Computed values

HfZrSnSe₆ (space group No. 149) by rev-vdW-DF2 => formation enthalpy -1.0 eV/atom
GeCl₂F₃I (space group No. 64) by rVV10 => formation enthalpy -1.5 eV/atom
CuBiO₂ (space group No. 71) by DFT (r2SCAN) => formation enthalpy -1.0 eV/atom
HfZrPtS₆ (space group No. 8) by BEEF-vdW (remark: doubtful: it includes the strain energy of another functional's geometry) => formation enthalpy -1.2 eV/atom
AgNi₂SbTe₄ (space group No. 121) by DFT (r2SCAN) => formation enthalpy 0.0 eV/atom
V4Fe7RhSi4 (space group P-43m) by MS-PBEl (remark: doubtful: it includes the strain energy of another functional's geometry) => formation enthalpy -0.5 eV/atom
AlAsO4 (space group C2221) by MS2 => formation enthalpy -2.1 eV/atom [measured: AlAsO4 (P3121): formation enthalpy -1431.1 kJ/mol (298.15 K)]
La₄Au₃Li (space group No. 25) by vdW-DF-cx (remark: doubtful: it includes the strain energy of another functional's geometry) => formation enthalpy -0.5 eV/atom
Sc₃Ag₂In (space group No. 123) by BEEF-vdW => formation enthalpy -0.3 eV/atom
Hf₂NbGeO₈ (space group No. 65) by DFT (r2SCAN) => formation enthalpy -3.1 eV/atom
Ti₃V₂N₄ (space group No. 12) by PET-MAD-S 1.6 (machine-learned potential) => formation enthalpy -1.7 eV/atom
AuInSe₂ (space group No. 166) by DFT (LDA) => formation enthalpy -0.2 eV/atom
PAt₃ (space group No. 148) by vdW-DF2 (remark: doubtful: it relaxed to a cell whose proportions differ from the given one's by over 8%) => formation enthalpy -0.2 eV/atom
CdPb₄Te₅ (space group No. 139) by DFT-PBEsol => formation enthalpy -0.3 eV/atom
Au2In2SnSb (space group R3m) by MACE-MPA-0 (machine-learned potential) => formation enthalpy -0.2 eV/atom
La₄SbP₂S (space group No. 10) by DFT (LDA) => formation enthalpy -1.7 eV/atom
VSiO₂ (space group No. 166) by DFT-PBEsol => formation enthalpy -1.8 eV/atom
HfPtGe (space group No. 186) by DFT-PBEsol => formation enthalpy -0.9 eV/atom
Sr3IrO6 (space group Fm-3m) by MACE-MPA-0 (machine-learned potential) => formation enthalpy -2.1 eV/atom
Zr5In2Sn (space group I4/mmm) by SevenNet-l3i5 (machine-learned potential) => formation enthalpy -0.3 eV/atom
IrCo₅Pt₂ (space group No. 38) by DFT (r2SCAN) => formation enthalpy -0.1 eV/atom
C₁₂H₈AgN₅O₃ (space group No. 5) by r2SCAN+D3(BJ) => formation enthalpy 0.0 eV/atom
rock-salt zirconium(III) nitride (space group No. 225) by MS2 => formation enthalpy -1.9 eV/atom [measured: formation enthalpy -87 kcal/mol (298 K)]
Hf₂ZrGeO₈ (space group No. 65) by DFT-PBEsol => formation enthalpy -3.1 eV/atom
Sn3Zn4SeTe6 (space group C2/m) by DFT (r2SCAN) => formation enthalpy -0.2 eV/atom
Ca₄PbO₅ (space group No. 79) by DFT-PBEsol => formation enthalpy -2.6 eV/atom
Y2Mn3FeSi4 (space group P-4m2) by DFT-PBEsol => formation enthalpy -0.7 eV/atom
YHfGe (space group No. 129) by DFT (r2SCAN) => formation enthalpy -0.8 eV/atom
Mn₃Pt (space group No. 221) by SevenNet-l3i5 (machine-learned potential) (remark: not the ground state) => formation enthalpy 0.0 eV/atom
CrAu₂ (space group No. 139) by r2SCAN+rVV10 => formation enthalpy -0.1 eV/atom
MgCdSe₂ (space group No. 166) by DFT (r2SCAN) => formation enthalpy -1.0 eV/atom
AgWP2S6 (space group P2/c) by rev-vdW-DF2 => formation enthalpy -0.4 eV/atom